Rb2ZrCl4Br2 in I4/m; LDA; lowest ω_opt(Γ) (< 0 if imaginary) 37.02 cm-1
rhombohedral magnesium carbodiimide in R-3m, No. 166, under uniaxial strain of -3% in the [11-20] direction; HSE06; theoretical smallest direct gap 5.973 eV